crystal	space group	method	calculated min. direct gap [eV]	calculated fundamental gap including spin–orbit effects [eV]	calculated direct band gap with SOC [eV]
Hf3Sc4O12	P-1, no. 2	HSE06	6.09	6.01	6.09